DFT results

Within optB86b-vdW on r2SCAN geometries, a zinc substitutional on silicon in orthorhombic iridium monosilicide (Pnma) (remark: not checked against measurements) is found to have a solution energy (against bulk Zn and bulk Si) of 1.60 eV. Within HSE06 on r2SCAN geometries, an extra W atom in borosilicate glass with four B to 15 Si (charge 0, mean over cells' lowest sites) (remark: not checked against measurements; the glass is a bond-switching model) is found to have a solution energy (against a free W atom) of -2.03 eV. A scandium substitutional on aluminum in cubic ruthenium aluminide (Pm-3m) (rich limits from the elemental reference phases or the onset of spontaneous vacancy formation, neglecting secondary compound phases) was studied in RPBE on r2SCAN geometries (remark: not checked against measurements), where its solution energy (Ru-rich, Sc from bulk Sc) equals -0.90 eV and its solution energy (Al-rich, Sc from bulk Sc) equals 0.37 eV. A substitutional iron dopant in hexagonal zirconium (P63/mmc) was studied in RPBE on r2SCAN geometries (remark: not checked against measurements), where its solution energy (against bulk Fe) equals 0.90 eV. Within PBEsol on r2SCAN geometries, an osmium substitutional on silicon in orthorhombic rhodium silicide (Pnma) (rich limits from the elemental reference phases or the onset of spontaneous vacancy formation, neglecting secondary compound phases) (remark: not checked against measurements) is found to have a solution energy (Rh-rich, Os from bulk Os) of 2.90 eV and a solution energy (Si-rich, Os from bulk Os) of 4.67 eV. Within r²SCAN, Rh on Si's site in CoSi2 (Fm-3m) (remark: not checked against measurements) is found to have a solution energy (against bulk Rh and bulk Si) of 0.75 eV. Within rev-vdW-DF2 on r2SCAN+rVV10 geometries, one Kr atom in carbon-doped oxide (SiCOH) with one CH3 per Si (amorphous Si22C22O33H66 model) (most stable site in a single supercell, center 2.41 Å from the nearest unperturbed host atom, shortest guest–host distance d(Kr–H) = 2.82 Å) (remark: not checked against measurements; the glass is a bond-switching model) is found to have a solution energy (from the free gas, negative if bound) of -0.14 eV. Within r²SCAN, an osmium substitutional on carbon in hexagonal molybdenum monocarbide (P-6m2) (rich limits from the elemental reference phases or the onset of spontaneous vacancy formation, neglecting secondary compound phases) (remark: not checked against measurements) is found to have a solution energy (Mo-rich, Os from bulk Os) of 6.99 eV and a solution energy (C-rich, Os from bulk Os) of 7.42 eV. Within RPBE on r2SCAN geometries, a palladium substitutional on nitrogen in trigonal divanadium nitride (P-31m) (energetically preferred site among the inequivalent ones) (remark: not checked against measurements) is found to have a solution energy (against bulk Pd and N2) of 6.16 eV. Rhodium at an interstitial site in trigonal diniobium nitride (P-31m) was studied in PBEsol on r2SCAN geometries (remark: not checked against measurements; a lower, disordered structure isn't counted), where its solution energy (against bulk Rh) equals 5.37 eV. O bound to the Ti vacancy in hexagonal Ti2AlN (P63/mmc) (O coordinated by 3 Al and 1 Ti, vacancy formation energy included, O referenced to O2 gas and removed Ti to elemental Ti) was studied in r2SCAN+rVV10 on rescaled r2SCAN geometries (remark: not checked against measurements), where its solution energy (without zero-point energy) equals -0.28 eV and its solution energy (with zero-point energy from r2SCAN) equals -0.24 eV. Oxygen at an interstitial site in hexagonal tantalum diboride (P6/mmm) (ground-state configuration, O adjacent to 2 B, O2 gas as the O reservoir) was studied in PBEsol on rescaled r2SCAN geometries (remark: not checked against measurements; the real crystal is probably full of vacancies, unlike this ideal one), where its solution energy (without zero-point energy) equals 1.67 eV and its solution energy (with zero-point energy from r2SCAN) equals 1.75 eV. Osmium at an interstitial site in hexagonal titanium silicon carbide (P63/mmc) was studied in r²SCAN (remark: not checked against measurements), where its solution energy (against bulk Os) equals 0.86 eV. Within RPBE on r2SCAN geometries, Ru on Ti's site in TiSi2 (Cmcm) (remark: not checked against measurements) is found to have a solution energy (against bulk Ru and bulk Ti) of 1.80 eV. Chlorine at an interstitial site in hexagonal niobium nitride (P-6m2) (energetically most favorable site, Cl from gaseous Cl2 dislodges N and takes its place, 6 Nb and 9 N around Cl, host N moved off regular sites) was studied in RPBE on rescaled r2SCAN geometries (remark: not checked against measurements; the small cell strains the interstitial, raising its energy), where its solution energy (without zero-point energy) equals 8.05 eV and its solution energy (with zero-point energy from r2SCAN) equals 8.11 eV. Within PBEsol on r2SCAN geometries, Pt_i in a-SiN:H ([H] = 20 at.%) (net charge 0, mean of per-cell minimum-energy sites) (remark: not checked against measurements; the glass is a bond-switching model; the glass settled further in some cells) is found to have a solution energy (against bulk Pt) of 0.35 eV and a solution energy (against a free Pt atom) of -6.07 eV. A substitutional yttrium dopant in hexagonal ruthenium (P63/mmc) was studied in RPBE on r2SCAN geometries (remark: not checked against measurements), where its solution energy (against bulk Y) equals 1.30 eV. an Nb atom dissolved interstitially in amorphous TaN (largest-void insertion with ionic relaxation, mean of the per-site values) was studied in r²SCAN (remark: not checked against measurements; a learned potential made the glass; an estimate, as the glass settled further at some sites), where its solution energy (against bulk Nb) equals 0.32 eV. He trapped at a vacancy of Ni in Ni3Si (Pm-3m) (He next to 8 Ni and 4 Si, including the vacancy's formation, He taken from He gas, removed Ni referred to the pure element) was studied in r²SCAN (remark: not checked against measurements), where its solution energy (without zero-point energy) equals 3.75 eV and its solution energy (with zero-point energy) equals 3.85 eV. Os on Au's site in AuAl2 (Fm-3m) was studied in optB86b-vdW on r2SCAN geometries (remark: not checked against measurements), where its solution energy (against bulk Os and bulk Au) equals 0.49 eV. Interstitial Li in TaN (P-62m) was studied in RPBE on r2SCAN geometries (remark: not checked against measurements; may not be converged with the cell's size), where its solution energy (against bulk Li) equals 4.75 eV. Within optB86b-vdW on r2SCAN geometries, Os on Al's site in NbAl3 (I4/mmm) (the lowest of the inequivalent sites) (remark: not checked against measurements) is found to have a solution energy (against bulk Os and bulk Al) of 1.57 eV. Within r2SCAN+rVV10 on r2SCAN geometries, an Zn atom dissolved interstitially in amorphous ZrSiO4 (net charge 0, mean of per-cell minimum-energy sites) (remark: not checked against measurements; a learned potential made the glass) is found to have a solution energy (against bulk Zn) of 1.25 eV and a solution energy (against a free Zn atom) of -0.43 eV. Within PBE0-D3(BJ) on r2SCAN+rVV10 geometries, one He atom in amorphous Y2O3 (at one cell's lowest site, centred 2.25 Å from the nearest atom of the undisturbed glass, closest contact He to Y 2.32 Å) (remark: not checked against measurements; a learned potential made the glass) is found to have a solution energy (from the free gas, negative if bound) of 0.41 eV. Within PBEsol on rescaled r2SCAN geometries, Cl bound to the Ta vacancy in hexagonal tantalum disilicide (P6222) (Cl adjacent to 5 Si and 1 Ta, including the cost of creating the vacancy, HCl as Cl source with H2 as by-product, elemental reservoir for the removed Ta) (remark: not checked against measurements) is found to have a solution energy (without zero-point energy) of 6.24 eV and a solution energy (with zero-point energy from r2SCAN) of 6.24 eV. Within HSE06 on r2SCAN geometries, an extra Ti atom in porous organosilicate glass (SiCOH) with two methyl groups to three Si (charge 0, mean over cells' lowest sites) (remark: not checked against measurements; the glass is a bond-switching model) is found to have a solution energy (against a free Ti atom) of -2.36 eV. Within optB86b-vdW on r2SCAN geometries, a copper substitutional on nickel in cubic nickel disilicide (Fm-3m) (remark: not checked against measurements) is found to have a solution energy (against bulk Cu and bulk Ni) of 1.82 eV. Within PBEsol on r2SCAN geometries, a nickel substitutional on nitrogen in hexagonal vanadium nitride (P-6m2) (remark: not checked against measurements) is found to have a solution energy (against bulk Ni and N2) of 7.77 eV. Within PBEsol on r2SCAN geometries, a cadmium substitutional on aluminum in cubic rhodium aluminide (Pm-3m) (remark: not checked against measurements) is found to have a solution energy (against bulk Cd and bulk Al) of 1.99 eV. One triplet O2 molecule in amorphous GeO2 network (lowest-energy site in one cell, centered 3.15 Å from the nearest atom of the pristine glass, shortest O–O contact 3.05 Å) was studied in r2SCAN+rVV10 (remark: not checked against measurements; a learned potential made the glass; the search can miss sites where the gas takes an electron or reacts), where its solution energy (from the free gas, negative if bound) equals -0.35 eV and its zero-point correction to the solution energy equals 0.02 eV. Within RPBE on r2SCAN geometries, an Pd atom dissolved interstitially in amorphous Ru37Ta37N26 (largest-void insertion with ionic relaxation, mean of the per-site values) (remark: not checked against measurements; a learned potential made the glass) is found to have a solution energy (against bulk Pd) of 0.81 eV. A chromium substitutional on niobium in tetragonal Nb4N3 (I4/mmm) (lowest-energy inequivalent site, rich limits bounded by the elemental phases or spontaneous vacancy formation, competing compounds not considered) was studied in RPBE on r2SCAN geometries (remark: not checked against measurements), where its solution energy (Nb-rich, Cr from bulk Cr) equals 1.26 eV and its solution energy (N-rich, Cr from bulk Cr) equals -0.11 eV.